First-principles data

Q: What does r²SCAN give for trigonal EuAs2O6 (P-31m, no. 162)?
A: The volume is 12.4 A^3/atom.

Q: What does r2SCAN+U give for triclinic Cr(PO4)F (P-1, no. 2)?
A: The electron effective mass m_n* (density of states) is 1.5 m_e, the CB effective density of states at room temperature is 4.7e+19 cm⁻³, the energy difference from the first conduction band to the next with the same spin is 0.15 eV, the ΔE from CBM to opposite-spin CBM is 2.12 eV, the valence-band hole effective mass is 4.5 m_e and the m_dh* is 5.5 m_e.